- non-crystalline HfO2 carrying 6.7 OH per nm² of surface, C atom (bonded to H and 2 C; one of 5 alike) of intact adsorbed PhSH, coverage 0.84 per nm²: PBEsol ΔSCF on r2SCAN+rVV10 geometries (remark: its lab check passed, but had no case like this; one small patch, and a learned potential made the glass) core-level C 1s binding energy (from the vacuum level of the adsorbate-free surface, calibrated to one measured line) 289.59 eV
- Ru(0001), with a quarter layer of O in hcp hollows (2×2), C atom (bonded to 3 F and C; one of 2 alike) of intact adsorbed hexafluoroacetylacetone (enol), coverage 0.99 per nm²: r2SCAN+rVV10 shortest bond length C-F 1.33 Å, longest bond length C-F 1.38 Å, bond length C-C 1.54 Å, height above the adsorbate-free surface's top heavy atom 1.8 Å
- the gas-phase dissociative ionization e⁻ + HfCpH → HfH⁺ + Cp + 2 e⁻: PBE0-D3(BJ)//ωB97X-D3(BJ) (remark: not checked against measurements; a ground state's spin is unsure; a structure keeps a stray imaginary mode) thermochemical threshold energy at 0 K 11.37 eV
- aqueous-phase Si–N bond cleavage by H2O in the silicon nitride model cluster Si(NH2)3-NH2, 3 further explicit waters, in pure water, associative path: LC-ωPBE-D3(BJ)/SMD//B3LYP-D4 (remark: this method missed its lab check; the change with temperature is unreliable; ωB97M-V's Si-N barriers are far below those from measured etch rates) log10 of the Eyring rate per bond in s⁻¹ (80 °C, in pure water) 0.9, log10 of the Eyring rate per bond in s⁻¹ (160 °C, in pure water) 1.7